DFT results

TlSiBO4 (space group R-3); PBE; Tl s-orbital contribution to the top of the valence band: 13 %